Calculated properties

According to r²SCAN+rVV10, Rb2ReI2Cl4 in C2/m has a formation energy per atom of -1.37 eV atom⁻¹.
According to DFT-r2SCAN, YSc3 in Cmcm has a formation energy per atom of 0.04 eV atom⁻¹.